| Crystal | Symmetry | System | Functional | Remark | Result |
|---|---|---|---|---|---|
| triclinic Ba$_{3}$SrLa$_{4}$N$_{4}$Se$_{4}$ | P1, triclinic | - | PBEsol | - | energy relative to the composition-weighted average of BaLaNSe and SrLaNSe in their Pca21 forms 8.481 meV per atom |
| orthorhombic Co$_{6}$Ni$_{3}$Cu | Amm2, orthorhombic | (010) facet, 12.3 Å film | r2SCAN | - | net spin moment 1.37 μB per atom |
| CsUO3Br | P21/m | - | r2SCAN | - | formation energy -2.88 eV atom⁻¹ |
| monoclinic VHf$_{2}$SeS$_{5}$ | Cm, monoclinic | - | PET-OMat-S (machine-learned potential) | doubtful: it includes the strain energy of another functional's geometry | formation energy -1.24 eV atom⁻¹ |